Calculated properties

With r2SCAN+rVV10, we obtain for the 4-formula-unit SrTiO₃ perovskite supercell with 1 Ba substituted for Sr ((110) film at -2% biaxial strain, space group Pmm2) (remark: not checked against measurements; for one orientation of the dopants; its symmetry isn't settled) a maximum displacement of oxygen atoms from their ideal sites of 0.04 Å.

Calculations on rutile TiO2 with 2 Y for Ti and 1 Mo for Ti in 8 formula units (lowest arrangement found, stress-free, space group Imm2) with r2SCAN+rVV10 (remark: not checked against measurements) yield a maximum displacement of oxygen atoms from their ideal sites of 0.30 Å.

With r2SCAN+rVV10, we obtain for perovskite SrZrO3 with 4 Ba for Sr in 8 formula units (one quasi-random cell, stress-free, space group Pmm2) (remark: not checked against measurements) a maximum displacement of oxygen atoms from their ideal sites of 0.39 Å.

Calculations on perovskite SrTiO3 with 1 Zr for Ti in 4 formula units ((001) film at +1% biaxial strain, space group P1) with r2SCAN+rVV10 (remark: not checked against measurements; for one orientation of the dopants) yield a maximum displacement of oxygen atoms from their ideal sites of 0.32 Å.

Calculations on rutile TiO2 with 1 Al for Ti and 1 Ta for Ti in 8 formula units (lowest arrangement found, (001) film at -2% biaxial strain, space group Cm) with r2SCAN+rVV10 (remark: not checked against measurements) yield a maximum displacement of oxygen atoms from their ideal sites of 0.06 Å.

Calculations on perovskite BaTiO3 with 3 Zr for Ti in 8 formula units (one quasi-random cell, stress-free, space group Cm) with r2SCAN+rVV10 (remark: not checked against measurements) yield a maximum displacement of oxygen atoms from their ideal sites of 0.11 Å.

With r2SCAN+rVV10, we obtain for the 8-formula-unit SrTiO₃ perovskite supercell with 1 Ce substituted for Ti (stress-free, space group R3) (remark: not checked against measurements) a maximum displacement of oxygen atoms from their ideal sites of 0.46 Å.

With r2SCAN+rVV10, we obtain for the 8-formula-unit CaTiO₃ perovskite supercell with 5 Hf substituted for Ti (one quasi-random cell, stress-free, space group P1) (remark: not checked against measurements) a maximum displacement of oxygen atoms from their ideal sites of 0.67 Å.

With r2SCAN+rVV10, we obtain for a perovskite superlattice with SrTiO₃ and BaTiO₃ layered parallel to the (110) plane (1 and 3 cation planes in turn, stress-free, space group Pm) (remark: not checked against measurements) a maximum displacement of oxygen atoms from their ideal sites of 0.07 Å.

Calculations on the 8-formula-unit SrTiO₃ perovskite supercell with 4 Hf substituted for Ti (one quasi-random cell, stress-free, space group Cc) with r2SCAN+rVV10 (remark: not checked against measurements) yield a maximum displacement of oxygen atoms from their ideal sites of 0.50 Å.

With r2SCAN+rVV10, we obtain for a SrTiO₃-based perovskite alloy with 1 Na on the Sr sublattice and 1 F on the O sublattice per 4 formula units (lowest arrangement found, stress-free, space group Cm) (remark: not checked against measurements) a maximum displacement of oxygen atoms from their ideal sites of 0.37 Å and a maximum displacement of fluorine atoms from their ideal sites of 0.37 Å.

With r2SCAN+rVV10, we obtain for a SrTiO₃-based perovskite alloy with 1 Ta on the Ti sublattice and 1 N on the O sublattice per 8 formula units (lowest arrangement found, stress-free, space group P1) (remark: not checked against measurements) a maximum displacement of oxygen atoms from their ideal sites of 0.27 Å and a maximum displacement of nitrogen atoms from their ideal sites of 0.04 Å.

With r2SCAN+rVV10, we obtain for the 8-formula-unit BaTiO₃ perovskite supercell with 2 Hf substituted for Ti (one quasi-random cell, stress-free, space group Cm) (remark: not checked against measurements) a maximum displacement of oxygen atoms from their ideal sites of 0.09 Å.

Calculations on a SrHfO₃-based perovskite alloy with 1 Al on the Hf sublattice and 1 F on the O sublattice per 8 formula units (lowest arrangement found, stress-free, space group P1) with r2SCAN+rVV10 (remark: not checked against measurements) yield a maximum displacement of oxygen atoms from their ideal sites of 0.48 Å and a maximum displacement of fluorine atoms from their ideal sites of 0.23 Å.

With r2SCAN+rVV10, we obtain for Ruddlesden-Popper Sr₃Ti₂O₇ with 4 Sr replaced by Ca per 2 formula units (lowest arrangement found, stress-free, space group Cmc21) (remark: not checked against measurements) a maximum displacement of oxygen atoms from their ideal sites of 0.36 Å.

With r2SCAN+rVV10, we obtain for a rutile TiO₂ supercell (8 formula units) with 1 Al and 1 Ta substituting for Ti atoms (lowest arrangement found, (110) film clamped to the lattice of SnO2, space group Cm) (remark: not checked against measurements; functionals give different space groups; for one orientation of the dopants) a maximum displacement of oxygen atoms from their ideal sites of 0.17 Å.

With r2SCAN+rVV10, we obtain for the 4-formula-unit SrTiO₃ perovskite supercell with 1 Zr substituted for Ti ((001) film clamped to the lattice of LaNiO3, space group P4) (remark: not checked against measurements; for one orientation of the dopants) a maximum displacement of oxygen atoms from their ideal sites of 0.48 Å.

Calculations on the 4-formula-unit SrTiO₃ perovskite supercell with 3 Ba substituted for Sr (lowest arrangement found, (110) film clamped to the lattice of SrRuO3, space group Pmm2) with r2SCAN+rVV10 (remark: not checked against measurements; for one orientation of the dopants) yield a maximum displacement of oxygen atoms from their ideal sites of 0.04 Å.

With r2SCAN+rVV10, we obtain for the 8-formula-unit SrTiO₃ perovskite supercell with 7 Hf substituted for Ti (one quasi-random cell, stress-free, space group P-1) (remark: not checked against measurements) a maximum displacement of oxygen atoms from their ideal sites of 0.47 Å.

With r2SCAN+rVV10, we obtain for the 8-formula-unit BaTiO₃ perovskite supercell with 2 Ca substituted for Ba (one quasi-random cell, stress-free, space group P4mm) (remark: not checked against measurements) a maximum displacement of oxygen atoms from their ideal sites of 0.09 Å.

Calculations on perovskite SrTiO3 with 4 Ca for Sr in 8 formula units (one quasi-random cell, (001) film at +2% biaxial strain, space group Pm) with r2SCAN+rVV10 (remark: not checked against measurements; for one orientation of the dopants) yield a maximum displacement of oxygen atoms from their ideal sites of 0.42 Å.

Calculations on Y/V co-substituted rutile TiO₂ (1 Y and 1 V per 8 f.u., each replacing one Ti) (lowest arrangement found, stress-free, space group Cm) with r2SCAN+rVV10 (remark: not checked against measurements; functionals give different forms of the rutile cell) yield a maximum displacement of oxygen atoms from their ideal sites of 0.29 Å.